Computed values

Calculations on Ti substituting for Si at the asymmetric 82° grain boundary (-1 3 -2)/(-1 0 1) in C54 TiSi2 (lowest arrangement found, 4.97 antisite atoms per nm², with a the shortest axis and c the longest) with PBEsol (remark: not checked against measurements; a lower structure may exist) yield a mean E_seg per antisite atom (vs. substitutional site in bulk TiSi₂, negative = bound) of -1.28 eV.